{"formula": "PbHgSe2", "sg": "#166", "xc": "PBEsol", "E_f [eV per atom]": -0.30}
{"formula": "GaInO3", "sg": "#155", "xc": "r2SCAN", "CBM effective mass [m_0]": 0.21}
{"formula": "Sn2Ge5Pb", "sg": "#156", "xc": "LDA", "density of states within about 0.2 eV of the Fermi energy [states/eV per atom]": 0.246}
{"formula": "PbSnPAs", "sg": "#160", "xc": "PET-MAD-S 1.6+D3(BJ) (machine-learned potential)", "elastic tensor component C11 [GPa]": 69.28, "elastic tensor component C12 [GPa]": 22.94, "elastic tensor component C13 [GPa]": 6.96, "elastic tensor component C33 [GPa]": 25.32, "elastic tensor component C44 [GPa]": -0.92}